Simulation summary

crystal & space group & case & theory & remark & workfunction [eV] \\
\hline
Ti3W2Zn & - & (110) film, about 9 Å thick, with Zr for the outermost Ti & HSEsol & - & 4.36 \\
Co$_{3}$Fe$_{5}$ & I4/mmm & (100) surface plane, thickness t = 4.0 Å & HISS & doubtful: the cells may be in different spin or electronic states, so their differences needn't come from the stated change & 4.36 \\
Ni3Fe & P4/nmm & (100) surface, 4.9 Å film & HSE06 & - & 4.16 \\
GaPdSc & - & (001) slab, roughly 8 Å in thickness, outermost Ga sites occupied by Al & optPBE-vdW & - & 4.39 \\
GeIr$_{2}$LaSi & I4mm & (100) surface plane, thickness t = 4.1 Å & r2SCAN & doubtful & 4.11 \\
Zr2PdAl & - & (110) film, about 11 Å thick & LDA & - & 4.11 \\
AgCr$_{2}$S$_{4}$ & C2/m & (001) surface plane, thickness t = 15.8 Å & HSE12 & doubtful: this k-mesh is coarse for a metal & 5.43 \\
Co$_{4}$MgSn$_{6}$ & I$\bar{4}$2m & (001) surface plane, thickness t = 9.3 Å & r2SCAN & - & 4.74 \\
HfOZr & P3m1 & (11$\bar{2}$0) surface plane, thickness t = 6.5 Å & WC & - & 2.48 \\
Pt$_{2}$Sc$_{3}$ & - & (10$\bar{1}$0) slab, film thickness ~12 Å & HSE12s & - & 3.85 \\
Au$_{6}$HfMg$_{5}$ & C2/m & (100) surface plane, thickness t = 20.9 Å & HISS & - & 4.16 \\
Au$_{3}$Pt & Pmmm & (110) surface plane, thickness t = 11.6 Å & WC & - & 5.46 \\
CoPt$_{2}$ & I4/mmm & (100) surface plane, thickness t = 5.4 Å & HISS & - & 5.27 \\
NiPt$_{3}$ & I4/mmm & (100) surface plane, thickness t = 7.7 Å & HSE06 & doubtful & 5.24 \\
AlY & - & (001) slab, roughly 11 Å in thickness, outermost Al sites occupied by Si & MGGAC & - & 2.88 \\
CuIn$_{2}$Pd$_{8}$ & - & (100) slab, thickness: approx. 13 Å, indexing: ordered cell, substitution: Ag for outermost In & HSE03 & - & 4.54 \\
Cu$_{2}$Si$_{2}$Yb & I4/mmm & (100) surface plane, thickness t = 3.9 Å & v2-sregTM & - & 4.05 \\
Mg3CuAl3Ge2 & P-62m & (10-10) surface, 5.8 Å film & r²SCAN+D3(BJ) & doubtful & 4.22 \\
AgAl$_{3}$ & P4/nmm & (100) surface plane, thickness t = 7.2 Å & r²SCAN+D4 & - & 4.12 \\
GaPd$_{2}$Sc & P6$_{3}$/mmc & (10$\bar{1}$0) surface plane, thickness t = 3.7 Å & HSE06 & - & 3.89 \\
Hf$_{3}$MoRu$_{2}$ & P4/mmm & (110) surface plane, thickness t = 4.5 Å & r2SCAN & - & 3.91 \\
SrRuZnP & P4/nmm & (100) surface, 11.8 Å film & PBEsol & - & 3.59 \\
NiPt$_{2}$Y$_{3}$ & P4/mmm & (110) surface plane, thickness t = 12.1 Å & r²SCAN+rVV10 & - & 3.35 \\
PdZn$_{3}$ & Pm$\bar{3}$m & (111) surface plane, thickness t = 8.8 Å & r2SCAN & - & 4.66 \\
CuGaHfSc & F$\bar{4}$3m & (110) surface plane, thickness t = 4.6 Å & vdW-DF & - & 3.22 \\
CrCo5Ga4 & P4/mmm & (101) surface, 8.3 Å film & PBEsol & - & 4.29 \\
Sn$_{2}$YZn & - & (100) slab, roughly 9 Å in thickness, outermost Sn sites occupied by Si & SG4 & - & 3.81 \\
Al$_{2}$CY$_{6}$ & - & (111) slab, slab thickness of about 11 Å, surface indexed in the ordered cell & r2SCAN & - & 3.62 \\
RuPt & R-3m & (11-20) surface, 4.1 Å film & PBEsol & - & 5.05 \\
Te$_{2}$Y & - & (100) slab, roughly 11 Å in thickness, outermost Te sites occupied by S & LDA & - & 5.98 \\
CuGe$_{2}$Sr$_{2}$ & - & (010) slab, slab thickness of about 9 Å, surface indexed in the ordered cell & r2SCAN & - & 2.85 \\
NbS$_{2}$ (niobium disulfide) & - & point defect P$_{S}$ in a sheet, 1/24 substitution & GAM & doubtful & 5.37 \\